Calculated properties

Formula; Symmetry; System; Functional; Remark; Result
double perovskite Cs₂NaYbCl₆; -; Sr_Na defect, site fraction 1/4; MGGAC; -; density of electronic states g(E) within roughly 0.4 eV on either side of the Fermi level 0.464 states/eV per atom
body-centered cubic columbium; -; Fe_Nb defect, site fraction 1/32; LDA; -; density of electronic states g(E) within roughly 0.4 eV on either side of the Fermi level 1.338 states/eV per atom
BaLaPt₈B₂; P6/mmm; neutral B_Pt defect (6-fold site), cell size N_atoms = 36; MS-B86bl; -; density of electronic states g(E) within roughly 0.4 eV on either side of the Fermi level 0.386 states/eV per atom
Fe₃Pt₄PdNi₄; Pm; neutral Pd_Fe defect (next to 6 Ni, 2 Pd and 4 Pt), cell size N_atoms = 24; HSE06; -; "density of electronic states g(E) within roughly 0.4 eV on either side of the Fermi level 0.302 states/eV per atom; spin polarization near the Fermi level -26.79 %; M_tot per cell 29.39 μ_B; largest single-site spin moment (m_max) 3.650 μ_B"
Hf2TaS3Te3; -; Sb substituting for Te (site 2 of 3) in a sheet, 1 in 9; r2SCAN; -; density of electronic states g(E) within roughly 0.4 eV on either side of the Fermi level 0.358 states/eV per atom
WRh₃; P6₃/mmc; Sn_W defect, site fraction 1/6; PBEsol; -; density of electronic states g(E) within roughly 0.4 eV on either side of the Fermi level 0.692 states/eV per atom
cubic Laves phase PuPt₂; -; -; HSE06; -; "density of electronic states g(E) within roughly 0.4 eV on either side of the Fermi level 0.834 states/eV per atom; spin polarization near the Fermi level 55.02 %; largest single-site spin moment (m_max) 5.067 μ_B"
Sc₈FeCu₂; C2/m; -; LDA; -; density of electronic states g(E) within roughly 0.4 eV on either side of the Fermi level 0.892 states/eV per atom
Ta₄AlC₃ MAX phase; -; Cl_C defect (site 1 of 2), 4.17% Cl substitution; LDA; -; density of electronic states g(E) within roughly 0.4 eV on either side of the Fermi level 0.324 states/eV per atom
Nb₆FeSn₂; P31m; Cd_Sn defect, site fraction 1/6; HSE06; -; density of electronic states g(E) within roughly 0.4 eV on either side of the Fermi level 0.557 states/eV per atom
Au; Im-3m; -; HSE06; doubtful; density of electronic states g(E) within roughly 0.4 eV on either side of the Fermi level 0.267 states/eV per atom
Ag3Cu3Al; R3m; In substituting for Ag (site 3 of 3), 1 in 12; HSE06; -; density of electronic states g(E) within roughly 0.4 eV on either side of the Fermi level 0.242 states/eV per atom
Y₂Sc₂Ge₂N; I4/mmm; neutral Y_Sc defect, cell size N_atoms = 35; vdW-DF-cx; -; density of electronic states g(E) within roughly 0.4 eV on either side of the Fermi level 0.622 states/eV per atom
B2 IrAl; -; -; r2SCAN+rVV10; -; density of electronic states g(E) within roughly 0.4 eV on either side of the Fermi level 0.332 states/eV per atom
Nb₆Si₅; C2/c; neutral V_Si defect (next to 8 Nb and 2 Si), cell size N_atoms = 44; HSEsol; -; density of electronic states g(E) within roughly 0.4 eV on either side of the Fermi level 0.417 states/eV per atom
Pt₂Te₃; R3̄m; Cd_Pt defect (next to 3 Pt and 3 Te), site fraction 1/16; mBEEF; -; density of electronic states g(E) within roughly 0.4 eV on either side of the Fermi level 0.340 states/eV per atom
Au₈In₃; C2/m; neutral Neᵢ defect, cell size N_atoms = 33; TM; -; density of electronic states g(E) within roughly 0.4 eV on either side of the Fermi level 0.277 states/eV per atom
HfNb₂P; Cmcm; Zr_Hf defect, site fraction 1/6; vdW-DF2; -; density of electronic states g(E) within roughly 0.4 eV on either side of the Fermi level 0.546 states/eV per atom
SrPd2In; R-3m; -; PBEsol; -; density of electronic states g(E) within roughly 0.4 eV on either side of the Fermi level 0.475 states/eV per atom
Ca2Ni4ZnP3; C222; Se substituting for P (5-fold site), 1 in 9; HSE06; -; density of electronic states g(E) within roughly 0.4 eV on either side of the Fermi level 0.310 states/eV per atom
SnPt4Se10; P-3m1; Bi substituting for Sn, 1 in 4; rev-vdW-DF2; -; density of electronic states g(E) within roughly 0.4 eV on either side of the Fermi level 0.205 states/eV per atom
Nb₂Ta₂VAl; C2/m; -; SCAN; -; density of electronic states g(E) within roughly 0.4 eV on either side of the Fermi level 0.929 states/eV per atom
ZrNiSi; P4/nmm; Pt substituting for Ni, 1 in 8; PBEsol; -; density of electronic states g(E) within roughly 0.4 eV on either side of the Fermi level 0.590 states/eV per atom
CaLa2RhS6; R-3; -; PBEsol; -; "density of electronic states g(E) within roughly 0.4 eV on either side of the Fermi level 0.603 states/eV per atom; maximum phonon frequency at Γ (simulation cell) 370.3 cm^-1"
GeSi₇C₂; Cm; -; r2SCAN; -; density of electronic states g(E) within roughly 0.4 eV on either side of the Fermi level 0.073 states/eV per atom
NiCu₂Al₂; R3m; Sn_Al defect (next to 6 Al and 6 Cu), site fraction 1/14; LDA; -; density of electronic states g(E) within roughly 0.4 eV on either side of the Fermi level 0.485 states/eV per atom
ZrIrCuAl; F4̄3m; -; r2SCAN; -; density of electronic states g(E) within roughly 0.4 eV on either side of the Fermi level 0.589 states/eV per atom
Ca₂AgSi₃; Fmmm; -; HSE06; -; density of electronic states g(E) within roughly 0.4 eV on either side of the Fermi level 0.144 states/eV per atom
Ba₂Au₃Ge; Pmm2; neutral V_Au defect (next to 1 Au and 2 Ge), cell size N_atoms = 24; PBEsol; -; density of electronic states g(E) within roughly 0.4 eV on either side of the Fermi level 0.560 states/eV per atom
rock-salt chromium(III) nitride; -; Na_Cr defect, site fraction 1/16; BEEF-vdW; not the ground state; "density of electronic states g(E) within roughly 0.4 eV on either side of the Fermi level 0.814 states/eV per atom; spin polarization near the Fermi level 58.96 %; largest single-site spin moment (m_max) 2.329 μ_B"
MgIrZn₂O₆; R3; neutral Zn_Ir defect, cell size N_atoms = 40; r2SCAN; -; density of electronic states g(E) within roughly 0.4 eV on either side of the Fermi level 0.447 states/eV per atom
ZnV₂O₄; I4₁/amd; Li_V defect, site fraction 1/8; r2SCAN; -; "density of electronic states g(E) within roughly 0.4 eV on either side of the Fermi level 0.311 states/eV per atom; spin polarization near the Fermi level -3.00 %; M_tot per cell 0.110 μ_B; largest single-site spin moment (m_max) 1.600 μ_B"